First-principles data

strontium gallium oxide Sr₃Ga₂O₆ [I4/mmm], (101) facet, 7.6 Å thick layer
functional: vdW-DF2
electron affinity: 3.6 eV

Y₄AuAg₃ intermetallic [P4/mmm], Y(Au)× defect, periodic cell with 32 atoms
functional: rVV10
density of states N(E) averaged over approximately E_F ± 0.4 eV: 1.005 states/eV per atom